With r²SCAN, we obtain for Ce3AlCrS7 (P63, No. 173) a cerium 5d density of states at the Fermi energy per eV per cerium atom of 0.034, a cerium 4f density of states at the Fermi energy per eV per cerium atom of 0.11, an aluminum 3p density of states at the Fermi energy per eV per aluminum atom of 0.003, a chromium 3d density of states at the Fermi energy per eV per chromium atom of 0.48 and a sulfur 3p density of states at the Fermi energy per eV per sulfur atom of 0.033.